Computed values

When anatase TiO2 with 2 Sc for Ti and 1 O vacancy in 24 formula units (lowest arrangement found, stress-free, space group Pmm2, the ideal anatase cell's axes a ≤ b) is calculated with DFT (LDA) (remark: the same calculation in PBEsol on the r2SCAN+rVV10 structure missed its lab check), the ion-clamped dielectric constant in the a direction is 6.55, the b-axis optical permittivity is 6.31 and the high-frequency dielectric constant along c is 5.95.
When rutile TiO2 ((110) film strained 25% of the way to the lattice of RhO2, space group Ima2, the ideal rutile cell's axes a ≤ b) is calculated with r2SCAN+rVV10 (remark: not checked against measurements; its symmetry isn't settled; from finite fields, so perhaps 2-3% low), the ion-clamped dielectric constant in the a direction is 6.43, the b-axis optical permittivity is 6.43 and the high-frequency dielectric constant along c is 7.65.
When perovskite-type SrTiO3 in which barium replaces 4 of the strontium atoms in 8 formula units (one quasi-random cell, (001) film clamped to the lattice of SrVO3, space group P42mc, pseudocubic axes a ≤ b) is calculated with PBEsol on r2SCAN+rVV10 geometries (remark: this method missed its lab check; for one orientation of the dopants), the ion-clamped dielectric constant in the a direction is 6.03, the b-axis optical permittivity is 6.03 and the high-frequency dielectric constant along c is 5.09.
We ran DFT (LDA) on the perovskite polymorph of CaZrO3 ((001) layer biaxially strained by +1%, P21/m space group, pseudocubic a axis no longer than b) (remark: the same calculation in PBEsol on the r2SCAN+rVV10 structure missed its lab check) and found that its ion-clamped dielectric constant in the a direction is 4.71, its b-axis optical permittivity is 4.64 and its high-frequency dielectric constant along c is 4.70.
We ran DFT (LDA) on the 8-formula-unit CaTiO3 perovskite supercell with 1 Ga substituted for Ti and 1 F for O (most favorable arrangement found, cell and ions relaxed, space group P1, referred to pseudo-cubic axes a ≤ b ≤ c) (remark: the same calculation in PBEsol on the r2SCAN+rVV10 structure missed its lab check) and found that its ion-clamped dielectric constant in the a direction is 5.84, its b-axis optical permittivity is 5.89 and its high-frequency dielectric constant along c is 5.74.
When the perovskite polymorph of GdScO3 ((001) layer biaxially strained by +1%, P21/m space group, pseudocubic a axis no longer than b) is calculated with DFT-PBEsol (remark: the same calculation in PBEsol on the r2SCAN+rVV10 structure missed its lab check), the ion-clamped dielectric constant in the a direction is 4.92, the b-axis optical permittivity is 4.66 and the high-frequency dielectric constant along c is 4.93.
When Hf-substituted anatase TiO2 (1 Hf on Ti sites per 8 formula units) ((101) film at -2% biaxial strain, space group Cm, the ideal anatase cell's axes) is calculated with DFT (LDA) (remark: the same calculation in PBEsol on the r2SCAN+rVV10 structure missed its lab check), the ion-clamped dielectric constant in the a direction is 6.31, the b-axis optical permittivity is 6.64 and the high-frequency dielectric constant along c is 5.85.
We ran DFT-PBEsol on rutile-phase TiO2 containing 2 Al in place of Ti and 1 vacant O site per 16 formula units (lowest arrangement found, (101) film at 0% biaxial strain, space group Cm, the ideal rutile cell's axes) (remark: the same calculation in PBEsol on the r2SCAN+rVV10 structure missed its lab check; functionals give different space groups; for one orientation of the dopants) and found that its ion-clamped dielectric constant in the a direction is 6.16, its b-axis optical permittivity is 6.16 and its high-frequency dielectric constant along c is 7.56.
We ran DFT-PBEsol on perovskite-type BaTiO3 with 2 La and 1 vacancy, both on the Ba sublattice, per 8 formula units (most favorable arrangement found, cell and ions relaxed, space group Cm (No. 8), referred to pseudo-cubic axes a ≤ b ≤ c) (remark: the same calculation in PBEsol on the r2SCAN+rVV10 structure missed its lab check) and found that its ion-clamped dielectric constant in the a direction is 6.28, its b-axis optical permittivity is 6.31 and its high-frequency dielectric constant along c is 6.31.
We ran DFT (LDA) on perovskite CaTiO3 with 1 Nb for Ti and 1 N for O in 8 formula units (lowest arrangement found, stress-free, space group P1, pseudocubic axes a ≤ b ≤ c) (remark: the same calculation in PBEsol on the r2SCAN+rVV10 structure missed its lab check) and found that its ion-clamped dielectric constant in the a direction is 6.29, its b-axis optical permittivity is 6.32 and its high-frequency dielectric constant along c is 6.75.
We ran PBEsol on r2SCAN+rVV10 geometries on rs-MgO (16-f.u. supercell, 2 Mg replaced with Be) (+1% equibiaxial strain in the (111) film plane, single quasirandom cell in space group P1, a ≤ b ≤ c in the pseudocubic frame) (remark: this method missed its lab check) and found that its ion-clamped dielectric constant in the a direction is 3.19, its b-axis optical permittivity is 3.19 and its high-frequency dielectric constant along c is 3.21.
We ran PBEsol on r2SCAN+rVV10 geometries on rutile TiO2 ((001) film at -0.5% biaxial strain, space group P42/mnm, the ideal rutile cell's axes a ≤ b) (remark: this method missed its lab check) and found that its ion-clamped dielectric constant in the a direction is 7.46, its b-axis optical permittivity is 7.46 and its high-frequency dielectric constant along c is 8.82.
When rutile-phase TiO2 containing 2 Y in place of Ti and 1 vacant O site per 8 formula units (fully strained (110) epilayer on IrO2, lowest-energy configuration sampled, SG P1, axes as in ideal rutile, a ≤ b) is calculated with DFT (LDA) (remark: the same calculation in PBEsol on the r2SCAN+rVV10 structure missed its lab check; the rutile cell is partly reconstructed; for one orientation of the dopants), the ion-clamped dielectric constant in the a direction is 5.50, the b-axis optical permittivity is 5.95 and the high-frequency dielectric constant along c is 6.20.
When Ruddlesden-Popper Sr2TiO4 with 2 Sr replaced by Pb per 4 formula units (lowest arrangement found, stress-free, space group P-1, the ideal Ruddlesden-Popper cell's axes a ≤ b) is calculated with PBEsol on r2SCAN+rVV10 geometries (remark: this method missed its lab check), the ion-clamped dielectric constant in the a direction is 5.90, the b-axis optical permittivity is 5.76 and the high-frequency dielectric constant along c is 5.36.
We ran DFT (LDA) on rutile TiO2 ((100) film strained 50% of the way to the lattice of MoO2, space group Pnnm, the ideal rutile cell's axes) (remark: the same calculation in PBEsol on the r2SCAN+rVV10 structure missed its lab check) and found that its ion-clamped dielectric constant in the a direction is 7.12, its b-axis optical permittivity is 7.34 and its high-frequency dielectric constant along c is 8.86.
We ran DFT (LDA) on Ruddlesden-Popper Sr5Ti4O13 ((001) film clamped to the lattice of SrMoO3, space group Cmc21, the ideal Ruddlesden-Popper cell's axes a ≤ b) (remark: the same calculation in PBEsol on the r2SCAN+rVV10 structure missed its lab check) and found that its ion-clamped dielectric constant in the a direction is 5.64, its b-axis optical permittivity is 5.64 and its high-frequency dielectric constant along c is 5.64.